low-density amorphous InGaZnO₄ (5.53 g/cm³), O atom (bonded to 2 In and 2 Zn; 2.68 Å from the defect) at an O vacancy holding one H (charge +1; as H on metal; the missing O was bonded to 3 In and 1 Ga; nearest metals Ga at 1.9 Å, In at 2.3 Å, In at 2.4 Å, In at 2.5 Å and In at 3.0 Å)
functional: r²SCAN
remark: such values missed their lab check; a learned potential made the glass
¹⁷O quadrupole coupling C_Q (eQV_zz/h): -1.66 MHz
EFG asymmetry parameter η: 0.85